When YMoAs3 in P2_1/m, no. 11 is calculated with MACE-MPA-0 (machine-learned potential), the highest Gamma-point phonon wavenumber of the calculated cell is 231.4 cm-1.
We ran SevenNet-0 (machine-learned potential) on Sr2Li2CuAgO4 in C2, no. 5 and found that its mean atomic volume is 15.1 Å³ per atom.